Relaxed structures from a DFT study of AlMe2(OiPr) adsorbed on bare TiN(111), ending in Ti

They can include metastable forms and reference structures, such as a clean host or a free molecule. Learned potentials proposed many of the starting structures, and made any amorphous part.

A slab (AlC5H13N36O13Ti48), relaxed in vdW-DF2 with the first 48 atoms held:
116
Lattice="10.6041 0 0 -5.3021 9.1834 0 0 0 32.7936" pbc="T T F"
O 1.768 0 5.124
O 7.069 0 5.124
O -0.883 1.531 5.124
O 4.418 1.531 5.124
O 1.768 3.061 5.124
O 7.069 3.061 5.124
O -0.883 4.592 5.124
O 4.418 4.592 5.124
O -3.535 6.122 5.124
O 1.768 6.122 5.124
O -0.883 7.653 5.124
O 4.418 7.653 5.124
Ti 3.534 0 6.098
Ti 8.837 0 6.098
Ti 0.883 1.531 6.098
Ti 6.186 1.531 6.098
Ti -1.768 3.061 6.098
Ti 3.534 3.061 6.098
Ti 0.883 4.592 6.098
Ti 6.186 4.592 6.098
Ti -1.768 6.122 6.098
Ti 3.534 6.122 6.098
Ti -4.418 7.653 6.098
Ti 0.883 7.653 6.098
N 0 0 7.348
N 5.302 0 7.348
N 2.651 1.531 7.348
N 7.953 1.531 7.348
N 0 3.061 7.348
N 5.302 3.061 7.348
N -2.651 4.592 7.348
N 2.651 4.592 7.348
N 0 6.122 7.348
N 5.302 6.122 7.348
N -2.651 7.653 7.348
N 2.651 7.653 7.348
Ti 1.768 0 8.597
Ti 7.069 0 8.597
Ti -0.883 1.531 8.597
Ti 4.418 1.531 8.597
Ti 1.768 3.061 8.597
Ti 7.069 3.061 8.597
Ti -0.883 4.592 8.597
Ti 4.418 4.592 8.597
Ti -3.535 6.122 8.597
Ti 1.768 6.122 8.597
Ti -0.883 7.653 8.597
Ti 4.418 7.653 8.597
N 3.533 0 9.847
N 8.839 0 9.864
N 0.876 1.528 9.86
N 6.193 1.54 9.851
N -1.764 3.066 9.868
N 3.535 3.071 9.857
N 0.884 4.589 9.862
N 6.189 4.603 9.863
N -1.769 6.12 9.868
N 3.534 6.122 9.871
N 0.886 7.646 9.858
N 6.183 7.652 9.868
Ti 5.337 0.009 11.087
Ti 2.635 1.548 11.087
Ti 7.952 1.531 11.126
Ti -0.002 3.047 11.134
Ti 5.296 3.073 11.118
Ti 2.653 4.587 11.142
Ti 0.001 6.108 11.138
Ti -2.667 7.633 11.124
Ti 2.635 7.649 11.136
Ti -2.647 4.599 11.158
Ti 5.305 6.136 11.152
Ti -5.296 9.177 11.151
N 4.445 1.565 12.337
N -0.88 7.63 12.32
N 9.718 1.529 12.402
N 1.753 3.072 12.391
N 7.081 3.067 12.385
N -0.894 4.602 12.413
N 4.409 4.607 12.395
N -3.536 6.124 12.436
N 1.757 6.129 12.414
N 4.419 7.65 12.409
N -3.551 9.166 12.388
N 1.782 9.169 12.397
Ti 3.569 0.056 13.356
Ti 8.861 0.004 13.515
Ti 6.218 1.547 13.496
Ti 3.521 3.006 13.549
Ti -1.737 3.055 13.521
Ti 6.139 4.538 13.539
Ti 0.854 4.612 13.521
Ti 3.519 6.128 13.515
Ti 0.81 7.686 13.543
Ti 0.952 1.536 13.555
Ti -1.773 6.196 13.619
Ti -4.39 7.623 13.629
H 5.292 2.994 14.506
C 2.699 1.151 15.085
H 1.661 1.016 15.506
O -3.114 7.093 15.454
H 5.543 5.108 15.796
Al -1.65 8.363 15.759
H 3.195 1.764 15.851
H 7.216 4.434 15.973
C 6.439 5.051 16.438
C -3.646 6.45 16.728
H 5.031 7.454 16.698
H 6.126 4.546 17.356
H -2.778 6.376 17.387
C 5.903 7.365 17.352
H -4.304 8.365 17.536
C -1.101 8.458 17.66
H 4.948 0.069 17.765
H -0.631 7.532 18.006
H 5.577 6.948 18.309
H -1.925 8.693 18.342
